Simulation summary

Q: What does GGA-PBEsol give for VSnGe (P3212)?
A: The mixing energy relative to VGe₂ and VSn₂ in the P6222 structure is 51.52 meV per atom, the polycrystalline Poisson's ratio ν (Hill average) is 0.246, the longitudinal sound speed in the polycrystalline material is 5.289 km/s, the polycrystalline shear wave velocity is 3.069 km/s and the elastic Debye temperature θD is 396.9 K.